DFT results

amorphous HfO2 with 6.7 OH per nm², (cyclopentadienyl)trimethoxohafnium adsorbed on a full inhibitor layer of bis(dimethylamino)dimethylsilane (bound by SiMe2(NMe2)2 + H* → SiC4H12N* + C2H7N; 1.7 per nm²), 1.19 nm² cell
functional: rev-vdW-DF2//r2SCAN+rVV10
remark: not checked against measurements; one patch of a glass that a learned potential made
molecular adsorption energy (negative if bound): -0.70 eV